First-principles data

compound & symmetry & system & theory & lowest Γ-point phonon frequency excluding acoustic modes (imaginary reported as negative) [cm^-1] \\
\hline
Al3BP3As & Pmm2, orthorhombic & (001) plane strained biaxially by -0.75% & DFT-PBEsol & 82.79 \\